First-principles data

compound	space group	system	theory	remark	isotropic ⁶⁷Zn hyperfine coupling a [MHz]	axial ⁶⁷Zn hyperfine coupling b (A∥ = a + 2b) [MHz]
ZnO	-	interstitial hydrogen complexed with a zinc vacancy defect (H_i–Vac_Zn), charge 0, spin 1/2, about C1 symmetry, nucleus: Zn with 4 O at 1.93 to 2.01 Å, 2.01 Å from the atom with the most spin	HSE06	the isotropic part lacks core polarization	-18.5	2.32
InGaZnO4	P2/m, No. 10	gallium-site manganese (Mn_Ga), Ga and Zn ordered in rows, charge 0, spin 2, about Cs symmetry, nucleus: Zn with 4 O at 1.97 to 2.03 Å, 3.13 Å from the atom with the most spin, mean of 2 alike	PBEsol on HSE06 geometries	the isotropic part lacks core polarization	2.92	0.17